First-principles data

| compound | space group | system | method | remark | substitution energy [eV] |
|---|---|---|---|---|---|
| WB | C2/c | lead at the tungsten position, sublattice concentration 1/14 | rev-vdW-DF2 | doubtful: it includes the strain energy of another functional's geometry | 7.04 |
| Ti₃Ir₂Si₃ | Cmcm | silver at the iridium position, sublattice concentration 1/12 | r2SCAN meta-GGA | - | 2.45 |
| NbPtSi | Pnma | iridium at the platinum position, sublattice concentration 1/8 | optB88-vdW | doubtful: it includes the strain energy of another functional's geometry | -0.17 |
| FePt3 | P4/mmm | Sn substituting for Fe, 1 in 8 | DFT (PBEsol) | - | -0.56 |
| PbSn₂S₃ | P3̄m1 | silver at the lead position, sublattice concentration 1/4 | HSE06 hybrid DFT | doubtful: it includes the strain energy of another functional's geometry | 0.73 |
| Pt₂Ni₁₂Ge₇ | P6̄ | indium at the germanium position (site 1 of 3), sublattice concentration 1/14 | PET-OMAD-S (machine-learned potential) | - | 1.41 |
| MgIn7 | Fm-3m | Al substituting for Mg, 1 in 4 | AM05 | doubtful: it includes the strain energy of another functional's geometry | 0.85 |
| MgLaNi₂P₂ | P3̄m1 | aluminum at the magnesium position, sublattice concentration 1/4 | HSE06 hybrid DFT | - | -0.16 |